First-principles data

Cu$_2$IrRh [P4mm] / r²SCAN / ΔE$_f$: 0.04 eV/atom
antiperovskite Sr3PbO [Pm-3m] / r²SCAN / ΔE$_f$: -1.67 eV/atom